r2SCAN predicts that gold indium antimonide (Au₂In₂Sb) [P-3m1, No. 164] ((0001)-plane biaxial strain: +2%, cell clamped out of plane) (remark: doubtful) has a density of states within about 0.2 eV of the Fermi level of 0.384 states/eV per atom.
AM05 predicts that zirconium chromium aluminum nitride (Zr₄CrAlN₂) [P-6m2, No. 187] (remark: doubtful) has a density of states within about 0.2 eV of the Fermi level of 1.241 states/eV per atom.
PBEsol gives intermetallic Ba₂CuPd₃Zn₄ [C222, No. 21] (uniaxial [100] strain of +2%, laterally clamped) a density of states within about 0.2 eV of the Fermi level of 0.449 states/eV per atom, an energy relative to the unstrained cell of 1.674 meV/atom and a uniaxial stress, positive in tension of 1.336 GPa.
LAK gives intermetallic HfGa₂ [Cmcm, No. 63] (remark: doubtful) a density of states within about 0.2 eV of the Fermi level of 0.446 states/eV per atom.
LDA predicts that barium lanthanum palladium arsenide (BaLaPd₂As₂) [P-3m1, No. 164] has a density of states within about 0.2 eV of the Fermi level of 0.290 states/eV per atom.
HSE06 gives intermetallic HfPdNiGa [F-43m, No. 216] (keeping the TiPdNiGa lattice) a density of states within about 0.2 eV of the Fermi level of 0.430 states/eV per atom and a largest spin moment on one atom of 0.000 μB.
Measurements on CoO (rock salt, Fm-3m) find an ordered moment of 3.8 μB (for Co). r2SCAN gives CoO (cobalt(II) oxide) [P4₂/mmc, No. 131] (remark: doubtful) a density of states within about 0.2 eV of the Fermi level of 0.961 states/eV per atom, a mean Fermi velocity of 1.797 10⁵ m/s, a spin polarisation near the Fermi level of -69.54 % and a largest spin moment on one atom of 0.242 μB.
HSE06 predicts that zirconium nickel germanide (ZrNiGe₄) [P4/mmm, No. 123] (+2% (001) biaxial strain) has a density of states within about 0.2 eV of the Fermi level of 0.307 states/eV per atom.
PBEsol predicts that NiSi [Pmmn] (+3.38% shear strain between [001] and [010]) has a density of states within about 0.2 eV of the Fermi level of 0.280 states/eV per atom, a mean Fermi velocity of 5.865 10⁵ m/s, an energy relative to the unstrained cell of 5.214 meV/atom and a shear stress of 4.389 GPa.
r²SCAN+SOC predicts that Mo₄AuGeC₂ [P-6m2, No. 187] (-1.6% uniaxial deformation along [11-20]) has a density of states within about 0.2 eV of the Fermi level of 0.545 states/eV per atom.
r²SCAN-L predicts that intermetallic Ag₃Sn [P6₃/mmc, No. 194] has a density of states within about 0.2 eV of the Fermi level of 0.275 states/eV per atom.
r²SCAN+rVV10 predicts that intermetallic MnCo₃Pt₂Ni₂ [P-4m2, No. 115] has a density of states within about 0.2 eV of the Fermi level of 0.576 states/eV per atom, a spin polarisation near the Fermi level of -51.44 % and a largest spin moment on one atom of 3.768 μB.